First-principles data

According to DFT (r2SCAN), interstitial H in amorphous InGaZnO4 (cooled at 3 K/ps) (168-atom sample no. 2, Fermi level at the conduction band minimum, against ½H2) (remark: a learned potential made the glass; the activation energy is too high, to judge by measurements) has a lowest formation energy plus long-range migration barrier (charge +1) of 0.09 eV.